crystal & space group & system & functional & remark & result \\
\hline
amorphous indium gallium oxide with an atomic In:Ga ratio of 3:1 & - & O atom (bonded to 3 In and 1 Ga at 1.89 to 2.36 Å), pristine, quenched model 2 & LAK on r²SCAN geometries & such values missed their lab check; a learned potential made the glass & C_Q(¹⁷O) -2.27 MHz \\
a-In–Ga–Zn–O with cation ratio In:Ga:Zn = 2:2:1 & - & O atom (bonded to 2 In and 1 Ga; 3.39 Å from the defect) at interstitial H (charge -1; as a hydroxyl; nearest metals Zn at 2.4 Å, Ga at 2.5 Å, In at 2.5 Å, In at 3.0 Å and Ga at 3.2 Å) & r2SCAN & not checked against measurements; a learned potential made the glass; it may ionize in a larger cell; metals trap two of the electrons, and in HSE06 such forms are almost never as stable as charge +1; without the cell's charged background, about 0.2 eV higher per unit of positive charge; with the core hole its sign may differ & initial-state ΔBE(O 1s) vs. the O mean in the defect-free film -0.33 eV; initial-state ΔBE(O 1s) vs. the same atom without the defect -0.10 eV \\
amorphous indium zinc oxide with an atomic In:Zn ratio of 1:2 & - & O atom (bonded to 2 In and 2 Zn at 1.93 to 2.32 Å), pristine, quenched model 1 & r²SCAN with semicore states & such values missed their lab check; a learned potential made the glass & C_Q(¹⁷O) 1.73 MHz \\
Lu/Ta co-substituted Pca2₁ HfO₂ (Lu on 3.12% of cation sites, Ta on 3.12% of cation sites) & - & stress-free, Hf₃₀LuTaO₆₄ SQS supercell, one configuration & r²SCAN+rVV10 & - & average dynamical charge of Lu, Born (transverse) 3.92 e; average dynamical charge of Hf, Born (transverse) 5.21 e; average dynamical charge of Ta, Born (transverse) 6.20 e; average dynamical charge of O, Born (transverse) -2.60 e \\
cyclo[CH(SiH₂)CHCHCHCH]* ⟶ cyclo[CH(SiH)CHCHCHCH]* + H* on Mo₃Si(110) with Si termination & - & - & harmonic transition-state theory on r²SCAN+rVV10//rev-vdW-DF2 & the same calculation in rev-vdW-DF2 missed its lab check on barriers & base-10 logarithm of the forward reaction rate constant in s⁻¹ at 200 °C 10.7; base-10 logarithm of the forward reaction rate constant in s⁻¹ at 300 °C 11.5; base-10 logarithm of the forward reaction rate constant in s⁻¹ at 400 °C 12.0; log10 of the reverse rate coefficient in s⁻¹ per surface site at 300 °C, for unit coverages of the reacting species 13.1 \\
the gas-phase reaction WBr5 → WBr4 + Br & - & - & a collision-limit estimate on ωB97M-V//PBE0-D3(BJ) with Lindemann falloff & not checked against measurements; spin-orbit coupling is treated only roughly & upper-limit log10 k (k in s⁻¹) at 300 °C with 100 Pa of N₂ as bath gas 0.2 \\
gaseous CuH(dmap) & - & name: (1-dimethylamino-2-propoxo)hydridocopper & binary-encounter-Bethe (BEB) theory on Hartree-Fock orbitals with an ωB97M-V threshold & not checked against measurements; Hartree-Fock's electronic state may differ from DFT's & total electron impact ionisation cross-section at 10 eV 0.150 Å²; total electron impact ionisation cross-section at 12 eV 0.598 Å²; total electron impact ionisation cross-section at 15 eV 1.92 Å²; total electron impact ionisation cross-section at 20 eV 5.45 Å²; total electron impact ionisation cross-section at 30 eV 11.2 Å²; total electron impact ionisation cross-section at 50 eV 16.6 Å² \\
Sc/V co-substituted Pca2₁ ZrO₂ (Sc on 6.25% of cation sites, V on 6.25% of cation sites) & - & zero stress, single Zr₂₈Sc₂V₂O₆₄ SQS, single domain, axis 1 ∥ long axis, axis 3 ∥ P (fluorite reference) & r²SCAN+rVV10 & not checked against measurements & piezo coefficient d33 -3.5 pm/V; piezo coefficient d31 -6.7 pm/V; piezo coefficient d32 -4.4 pm/V; piezo coefficient d15 -9.1 pm/V; piezo coefficient d24 9.4 pm/V; piezoelectric strain coefficient d33,f of a laterally clamped film, along c -6.46 pm/V \\
F-43m InAs host with germanium incorporated at 3.7% of the indium lattice positions (6.6×10²⁰ cm⁻³) & - & periodic doping, neutral charge state, lattice vectors held at pristine r2SCAN+rVV10 values, SOC off & r2SCAN & not checked against measurements; the doped cell's gap is inverted & VBM energy of the doped crystal relative to the pristine VBM, after alignment at the host cores -0.037 eV; remaining spectral weight at the top of the valence band 98 %; VBM weight on Ge 0.3 %; CBM energy of the doped crystal relative to the pristine CBM, after alignment at the host cores -0.243 eV; fraction of spectral weight preserved at the conduction band edge 82 %; fraction of the conduction band edge state on germanium 6.6 % \\
(Ga, Gd)-codoped w-AlN with Ga on 12.5% and Gd on 12.5% of cation sites & - & zero stress, single Al₃₆Ga₆Gd₆N₄₈ SQS, monodomain state & HSE06 & the same calculation in r2SCAN+rVV10 missed its lab check & piezo coefficient d33 7.3 pm/V; piezo coefficient d31 -3.2 pm/V; piezo coefficient d15 -4.2 pm/V; piezoelectric strain coefficient d33,f of a laterally clamped film, along c 4.93 pm/V \\
Cu(111) (clean surface) & - & reaction C4H10N* + H2 → BuNH2 + H* at a full inhibitor layer of butylamine (bound by BuNH2 → C4H10N* + ½ H2; 6.1 per nm²), lateral cell area 1.48 nm², under 10 Pa of gas & transition-state theory on optB88-vdW//r²SCAN+rVV10 & r2SCAN+rVV10 missed its lab check on layers' densities and losses; a higher saddle may lie on the way; an unconfirmed saddle; the saddle may be that of another motion; with estimated vibrations & log10(k_−1/s⁻¹) for the reverse step at 250 °C 2.4; log10 of the reaction probability per surface collision at 250 °C -9.6 \\
Si(100)-(2×1), with one OH and one H on each dimer, and every OH on the same side of the row versus amorphous HfO2 with 6.7 OH per nm² & - & initial uptake of MoO2Cl2 after the inhibitor butanethiol (100 Pa; a full layer wherever it stays), at 10 Pa precursor & transition-state theory on optB88-vdW//r²SCAN+rVV10 (no better than guessing on published processes) & r2SCAN+rVV10 missed its lab check on sticking probabilities; first steps on ideal surfaces, not a film's selectivity; one patch of a glass that a learned potential made; the limits are for a further step that takes 1 s or no time; this approach missed its lab check on selectivity & lower limit of log10 of the uptake rate on hydroxylated Si over that on HfO2 (250 °C) -2.4; upper limit of log10 of the uptake rate on hydroxylated Si over that on HfO2 (250 °C) 0.7 \\
a free-standing (100) film of 8 cation layers cut from tetragonal (P42/nmc) HfO2 & - & indexed on a 3.6 × 3.6 × 5.2 Å cell, with 2 × (O replaced by 2 F) on each face per 37 Å² cell & r²SCAN+rVV10 & not checked against measurements; it may have no barrier to the lower form; only metastable & longitudinal surface stress along the 5.16 Å edge of the surface cell (negative if compressive) -0.54 N/m; surface stress in the in-plane direction orthogonal to the 5.16 Å edge of the surface cell (positive values tensile) 0.45 N/m; absolute off-diagonal component of the surface stress tensor, with one axis along the 5.16 Å cell edge 0.01 N/m \\
Al in fcc Rh (at the Σ3 (111)[1-10] coherent twin STGB) & - & substitutional (Rh replaced), solute loading 5.33 atoms per nm² & PBEsol + Landauer transport & the same calculation in r2SCAN missed its lab check on pure metals' clean boundaries; may not be converged & excess specific resistance relative to the clean boundary 0.33 fΩ m²; AR 0.408 fΩ m²; average probability of electron reflection 47.3 %; area-normalized Landauer conductance 1.161 ×10¹⁵ S/m² \\
Ir & Fm-3m & interstitial N, most stable site, N next to 4 Ir & r2SCAN & rough, from a coarse k-mesh & defect relaxation volume 11.4 Å^3 \\
Si & - & Nᵢ-Sn_{Si} complex, charge -1, atom: Si with 1 N at 1.74 Å, 2 Si at 2.33 Å and 1 Sn at 2.61 Å, 1.7 Å from the defect & HSE06 ΔSCF on r²SCAN geometries & such values missed their lab check; one k-point can split like atoms by about 0.3 eV; the frozen core may make Si's shifts 10 to 20% too large & change in silicon 2p binding energy from its perfect-crystal value 0.27 eV \\
antipolar orthorhombic Pbca Hf₀.₅Zr₀.₅O₂ & - & in-plane cell vectors of the polar phase's (001) plane scaled by -2% biaxial strain, own orientation of lowest energy, one special quasi-random Hf₁₆Zr₁₆O₆₄ cell & PBEsol & not checked against measurements & minimum pseudocubic lattice parameter 4.934 Å; second-longest pseudocubic lattice parameter 5.137 Å; longest pseudocubic lattice constant 5.238 Å \\
the gas-phase reaction SiCl2(CH3)2 → SiCl(CH2)(CH3) + HCl & - & - & PBE0-D3(BJ) & - & ν‡ (magnitude of the imaginary frequency) 655 1/cm; TS C···H distance (bond cleavage) 1.594 Å; TS Si···Cl distance (bond cleavage) 3.047 Å; Cl-H separation at the saddle point for the nascent bond 1.482 Å \\
m-Hf₀.₅Zr₀.₅O₂ (-111) slab in vacuum (P21/c, 8 cation layers) & - & Hf/Zr alternating plane by plane, lateral cell relaxed, areas of the unrelaxed cut, unpassivated & r²SCAN+rVV10 & not checked against measurements & distance between cation planes 7 and 8, counting from the side with the higher vacuum potential 3.176 Å \\
GaN(0001), with OH on three in four of the top Ga atoms and H2O on the rest, after replacing 5.7 OH per nm² by F & - & removal of one surface atom as GaF3(g), 1.05 nm² cell & RPBE//r²SCAN+rVV10 & not checked against measurements; an upper bound; the polar slab has an unscreened field; the starting surface has a lower form & E_removal (easiest site found, any ligands from the surface) 5.03 eV \\
P at the Ir/SiO₂ coincidence phase boundary, (111) plane of Ir against the O-terminated (0001) plane of α-quartz SiO₂ & - & 1 solute per 0.83 nm², 13:4 surface unit cell match, twist angle 13.9°, SiO₂ strain -0.4% and -0.4% & RPBE & not checked against measurements; an idealized interface, with no sites tried inside the SiO2; the partner has distorted & min E_seg vs. substitutional solute in bulk Ir (E_seg < 0: segregation favored) -3.40 eV \\
CH₂C* → CHC* + H* on Mo(110) & - & - & RPBE//rev-vdW-DF2 & the saddle is mainly another motion than the bond's breaking & reaction barrier measured from the adsorbed reactant 0.14 eV \\
(0001)-oriented wurtzite Al₀.₆₇Sc₀.₃₃N between shorted (110)-oriented molybdenum electrodes & - & 6-cation-plane alloy film, zigzag-chain minority-cation order, Mo (bcc) strained to match, abrupt contacts, single-domain state & PBEsol with a finer k-mesh on r²SCAN+rVV10 geometries & the same calculation in r2SCAN+rVV10 missed its lab check; the film is so thin that its interfaces distort its middle; includes any change in the interface's bonding & ferroelectric modulation of the electron barrier height (polarisation away from minus towards the electrode) -0.46 eV \\
bare W(110) & - & reaction Zr(NMe2)4 → C8H23N4Zr* + H* (by C-H scission; Zr(NMe2)4 = tetrakis(dimethylamido)zirconium) at a full inhibitor layer of acetylacetone (enol) (bound by Hacac → C5H7O2* + ½ H2; 2.7 per nm²), 1.48 nm² cell & r²SCAN+rVV10 & not checked against measurements; a product has no bond to the surface, and might desorb & reaction energy to the adsorbed products, relative to the separated reactants 0.32 eV \\
ion-pair production in the gas phase (e + MgBr(OH) → MgBr⁺ + OH⁻ + e) & - & - & r²SCAN-D4//ωB97X-D3(BJ) & not checked against measurements & thermodynamic threshold (T = 0 K) 10.51 eV \\
gaseous Ir(C4H6)⁻ & - & singlet, anion of: (butadiene)iridium & r²SCAN-D4//ωB97X-D3(BJ) & - & electronic energy difference (triplet minus singlet) 0.24 eV \\
gas-phase reaction BH2(iBu) → BH + isobutane & - & - & ωB97M-V//PBE0-D3(BJ) & not checked against measurements & single-step enthalpy barrier at 298 K 391.7 kJ/mol; one-step free-energy barrier, ΔG‡, at T = 298 K and p = 1 bar 391 kJ/mol; one-step free-energy barrier, ΔG‡, at T = 500 K and p = 1 bar 392 kJ/mol; one-step free-energy barrier, ΔG‡, at T = 700 K and p = 1 bar 392 kJ/mol \\
reaction Al(EtCp)Cl2* → Al(EtCp)Cl* + Cl* on Al/Ir-terminated IrAl(110) & - & - & RPBE//rev-vdW-DF2 & this method puts whole depositions too far uphill & ΔE_r (each adsorbed species calculated separately) -0.01 eV \\
gaseous NbCl5(SMe2) & - & - & PBE0-D3(BJ) & - & shortest centre–ligand Nb–Cl bond length 2.263 Å; d_max(Nb-Cl), center to ligand 2.338 Å; central-atom-to-ligand Nb-S distance 2.752 Å; q(Nb) of the central atom, IAO 1.24 e; q(Nb) of the central atom from Bader analysis 2.44 e \\
polar orthorhombic HfO₂ with Si substituting for 6.25% of the cations & - & in-plane cell vectors of the polar phase's (111) plane scaled by -2% biaxial strain, own orientation of lowest energy, one special quasi-random Hf₃₀Si₂O₆₄ cell & HSE06 on r²SCAN+rVV10 geometries & not checked against measurements & ΔE relative to the polar Pca2_1 film -1.4 meV per formula unit \\
Me2NH on bare Ta(110) & - & intact molecule, surface coverage 0.81 nm^-2 & vdW-DF2 & the same calculation in r2SCAN+rVV10 missed its lab check & ΔE_ads (negative means binding) -0.94 eV \\
dissociation of adsorbed CH₃NH into CH₃N* and H* on Si-terminated NiSi₂(111) & - & - & rev-vdW-DF2 & not checked against measurements & ΔE_r (each adsorbed species calculated separately) 0.95 eV \\